First-principles data

Crystal & Space group & Case & Functional & Remark & m$_e$* [m0] \\
\hline
zirconium disulphide & #186 & -1% biaxial strain in the (0001) plane & HSE06+D3 & doubtful: differences from other cells or methods may come from unequal k-meshes, smearings or other settings & 0.68 \\